DFT results

[DFT (PBEsol)] L12 PtNi3, (111) surface, d_slab = 6.2 Å: γ_surf = 2.1 J/m^2
[DFT (PBEsol)] tetragonal Ti2WRu (No. 123), (110) surface, d_slab = 10.9 Å: γ_surf = 2.9 J/m^2